DFT results

## underdense amorphous InGaZnO4 of density 5.24 g/cm³, Zn atom (bonded to 4 O; 3.43 Å from the defect) at interstitial H (charge +1; as a hydroxyl; nearest metals Ga at 2.4 Å, In at 2.6 Å, Zn at 3.2 Å, Zn at 3.4 Å and Ga at 3.8 Å)
r²SCAN results
remark: such values missed their lab check; a learned potential made the glass; the structure isn't a minimum in HSE06
electric quadrupole interaction constant C_Q(⁶⁷Zn): 27.7 MHz
ηQ: 0.64